r2SCAN ΔSCF on r2SCAN+rVV10 geometries run on SiO2(101) (α-cristobalite, OSiMe3: 2.4 nm⁻², OH: 2.4 nm⁻²), O atom (in a molecule with no bond to the surface; bonded to C; accepting an H bond from O) of intact adsorbed acetic acid, coverage 0.61 per nm² (remark: its lab check passed, but had no case like this; one of several forms of this termination; at best metastable, as a reacted form is lower) finished: core-level O 1s binding energy (from the vacuum level of the adsorbate-free surface, calibrated to one measured line) = 537.14 eV, core-level O 1s binding-energy shift (relative to the substrate's own line) = -0.13 eV, initial-state part of the O 1s shift (relative to the substrate's own line) = -0.14 eV, final-state (screening) part of the O 1s shift (relative to the substrate's own line) = 0.01 eV
HSE06 ΔSCF on r2SCAN+rVV10 geometries run on (0001)-oriented α-Al2O3 with its surface hydroxylated to 15.3 bridging OH per nm², O atom (in Cl3MoO; bonded to Mo) of the adsorbed product of the step O-H* + MoOCl4 → O-MoOCl3* + HCl, coverage 0.73 per nm² (remark: its lab check passed, but had no case like this; the product may have lower forms; less sure, as electrons probably drifted into a level that the hole pulls down) finished: core-level O 1s binding energy (from the vacuum level of the adsorbate-free surface, calibrated to one measured line) = 535.18 eV, core-level O 1s binding-energy shift (relative to the substrate's own line) = 1.03 eV
r2SCAN ΔSCF on r2SCAN+rVV10 geometries run on hydroxylated monoclinic HfO2(-111) surface (2.3 terminal OH/nm², 2.3 bridging OH/nm²), surface O atom (bonded to 2 Hf, and to Si of the adsorbate; 0.5 Å below the adsorbate-free surface's top heavy atom) beside reacted Si2Cl6 (split into Cl5Si2 (on Hf and O) and Cl (on Hf)), coverage 0.76 per nm² (remark: its lab check passed, but had no case like this; other products may be lower) finished: core-level O 1s binding energy (from the vacuum level of the adsorbate-free surface, calibrated to one measured line) = 536.28 eV, core-level O 1s binding-energy shift (relative to the substrate's own line) = 1.07 eV, initial-state part of the O 1s shift (relative to the substrate's own line) = 0.58 eV, final-state (screening) part of the O 1s shift (relative to the substrate's own line) = 0.49 eV